DFT results

ScGe in Pnma, (001) surface, 8.1 Å film / DFT (r2SCAN) / density of states N(E) averaged over approximately EF ± 0.2 eV 0.827 states/eV per atom